Simulation summary

* P3SbSi2Zn2 (C2): r²SCAN+D3(BJ)+SOC calculated smallest direct gap 1.152 eV
* As3SbTe6 (P21/m): r2SCAN meta-GGA calculated smallest direct gap 0.590 eV
* C7H8Cl2O4 (C2), at 2 GPa: DFT-LDA calculated smallest direct gap 3.294 eV
* BiSe3Sn (R-3), ε_biax = -0.8% in the (0001) plane: r²SCANh calculated smallest direct gap 0.874 eV
* CH4N2O (P21212): TASK calculated smallest direct gap 6.825 eV
* C4H6N2S2Si (Pmmn): HISS calculated smallest direct gap 5.352 eV
* Ga2In2N5Sc (Immm): r2SCAN meta-GGA calculated smallest direct gap 1.474 eV
* CsPZn (P-6m2), -2.4% uniaxial deformation along [1-100], cell otherwise fixed: HSE06 hybrid DFT calculated smallest direct gap 1.419 eV, hole effective mass mh* harmonically averaged over directions 0.283 m_0, strain energy per atom 5.142 meV per atom, stress along the uniaxial loading direction (positive for tension) -2.447 GPa
* Cr2S3Se (P3m1): rev-vdW-DF2 calculated smallest direct gap 0.545 eV
* P4Sn3 (P-43m), at 2 GPa: DFT (PBEsol) calculated smallest direct gap 0.696 eV
* K3Li2Nb5O15 (P4/mbm), +3% biaxial strain in the (110) plane, other dimensions held: HSE06 hybrid DFT calculated smallest direct gap 3.402 eV, hole effective mass mh* harmonically averaged over directions 1.942 m_0, strain energy per atom 29.61 meV per atom, average in-plane stress (σxx + σyy)/2 (tensile > 0) 11.64 GPa; vs observed: unstrained K3Li2Nb5O15 (P4bm): band gap 3.2 eV (298 K)
* KO (Cmce): mBJ calculated smallest direct gap 5.837 eV
* Ga2In2S3Te3 (Cm): HSE06+D3(BJ) calculated smallest direct gap 0.976 eV
* MgNOY (Pca21): OFR2 calculated smallest direct gap 0.887 eV
* H6Rb2Si (Fm-3m): r²SCAN0 calculated smallest direct gap 4.578 eV
* SO2 (Aea2), at 0.5 GPa: DD-PBE0 calculated smallest direct gap 7.550 eV
* BaS3Si (C2/m), fixed BaSiSe3 cell: DD-RSH-CAM calculated smallest direct gap 5.127 eV
* TiSn3S7Se (R3m), -2% uniaxial strain along [0001]: B1WC calculated smallest direct gap 1.343 eV
* BaO8Se2Sr (P-3m1), fixed BaSrS2O8 cell: DD-r²SCANH calculated smallest direct gap 8.221 eV
* C10H16N2O8Pd (P1), at 0.5 GPa: evGW0@PBEsol calculated smallest direct gap 5.682 eV
* Br3F (Cmc21), at 6 GPa: HSE06+D3 calculated smallest direct gap 2.800 eV, hole effective mass mh* harmonically averaged over directions 1.341 m_0
* AgLiP2Sr2 (P-6m2): HSE06 hybrid DFT calculated smallest direct gap 1.567 eV
* K3Mg2F7 (I4/mmm), -2% biaxial strain in the (001) plane: HSE06 hybrid DFT calculated smallest direct gap 9.414 eV
* CH7Al3O (P-1): DD-r²SCANH calculated smallest direct gap 4.210 eV
* In3Ga2As3Sb2 (Imm2): HSE06 hybrid DFT calculated smallest direct gap 0.198 eV
* C2H6Br5SeTa (Cmc21), ε_biax = +1.6% in the (100) plane: DD-r²SCANH calculated smallest direct gap 4.120 eV
* Ag2KRbTe2 (P-3m1): HSE06 hybrid DFT calculated smallest direct gap 1.303 eV
* Na2Se3Si (Cmc21), ε_biax = -1% in the (001) plane: HSE06 hybrid DFT calculated smallest direct gap 3.445 eV, hole effective mass mh* harmonically averaged over directions 1.007 m_0, strain energy per atom 1.251 meV per atom, average in-plane stress (σxx + σyy)/2 (tensile > 0) -0.575 GPa
* calcite-type zinc carbonate: PBE0@PBE calculated smallest direct gap 7.688 eV
* As4S3Te3 (Cm): HSE06+D3(BJ) calculated smallest direct gap 1.182 eV
* Li2Se4SnSr (I-42m): HSE06 hybrid DFT calculated smallest direct gap 2.647 eV
* CdPb3Se2Te2 (R-3m), ε_biax = +0.75% in the (11-20) plane: HSE06 hybrid DFT calculated smallest direct gap 1.233 eV